Task: estimate the r2SCAN+U+rVV10 result for Mn3F8·12H2O (P-1).
Answer: separation of the two highest valence bands in the VBM spin channel 0.25 eV and magnitude of the VBM offset between spin channels 2.09 eV

Task: estimate the r2SCAN+U result for NbFeSr2O6 (Fm-3m).
Answer: separation of the two highest valence bands in the VBM spin channel 0.00 eV

Q: What does r2SCAN+rVV10 give for CuBr2·4H2O (P21/c)?
A: The separation of the two highest valence bands in the VBM spin channel is 0.00 eV.

Q: What does r2SCAN meta-GGA give for Cr2Na2SiS6 (C2/m)?
A: The separation of the two highest valence bands in the VBM spin channel is 0.00 eV.

Task: estimate the r2SCAN+rVV10 result for C11H15CrN2O10 (C2/c).
Answer: separation of the two highest valence bands in the VBM spin channel 0.10 eV

Task: estimate the r2SCAN+U result for Mn2MgPbF8 (Cmmm).
Answer: separation of the two highest valence bands in the VBM spin channel 0.25 eV

Task: estimate the r2SCAN+U+rVV10 result for FeRb3Br5 (Ibam).
Answer: separation of the two highest valence bands in the VBM spin channel 0.25 eV

Q: What does r2SCAN+U+rVV10 give for NH4FeCl4 (I41/a)?
A: The separation of the two highest valence bands in the VBM spin channel is 0.00 eV.

Task: estimate the r2SCAN meta-GGA result for Cu2CaSr3O6 (Cm).
Answer: separation of the two highest valence bands in the VBM spin channel 0.12 eV

Q: What does r2SCAN meta-GGA give for RhK2O3 (P63/mcm)?
A: The separation of the two highest valence bands in the VBM spin channel is 0.00 eV.

Task: estimate the r2SCAN+rVV10 result for PaKRbCl6 (P-31c).
Answer: separation of the two highest valence bands in the VBM spin channel 0.00 eV

Task: estimate the r2SCAN+rVV10 result for 3R-NbS2 (R3m).
Answer: separation of the two highest valence bands in the VBM spin channel 0.29 eV

Task: estimate the r2SCAN+rVV10 result for C18H12N2NiO4 (C2/m).
Answer: separation of the two highest valence bands in the VBM spin channel 0.00 eV

Task: estimate the r2SCAN meta-GGA result for RuKRb2OF5 (I4mm).
Answer: separation of the two highest valence bands in the VBM spin channel 0.35 eV

Q: What does r2SCAN+rVV10 give for GdPbLiSe3 (C2/m)?
A: The separation of the two highest valence bands in the VBM spin channel is 0.01 eV.

Q: What does r2SCAN meta-GGA give for IrBaO5 (P-1)?
A: The separation of the two highest valence bands in the VBM spin channel is 0.00 eV.

Task: estimate the r2SCAN meta-GGA result for Li2TcF7 (C2/c).
Answer: separation of the two highest valence bands in the VBM spin channel 0.00 eV

Q: What does r2SCAN meta-GGA give for CrScNa2S4 (P2/m)?
A: The separation of the two highest valence bands in the VBM spin channel is 0.00 eV.

Q: What does r2SCAN+U+rVV10 give for MnTl2RbCl5 (I4/mcm)?
A: The separation of the two highest valence bands in the VBM spin channel is 0.00 eV.

Task: estimate the r2SCAN+U result for Mn2Rb3Cl4F3 (Imm2).
Answer: separation of the two highest valence bands in the VBM spin channel 0.00 eV

Task: estimate the r2SCAN meta-GGA result for OsSrKO4 (I4mm).
Answer: separation of the two highest valence bands in the VBM spin channel 0.00 eV

Task: estimate the r2SCAN+U result for CrMnF4 (P21/c).
Answer: separation of the two highest valence bands in the VBM spin channel 0.87 eV

Q: What does r2SCAN meta-GGA give for Zr2NpMg3N6 (C2/m)?
A: The separation of the two highest valence bands in the VBM spin channel is 0.08 eV.

Q: What does r2SCAN+rVV10 give for TiGdBa3S6 (R-3c)?
A: The separation of the two highest valence bands in the VBM spin channel is 1.33 eV.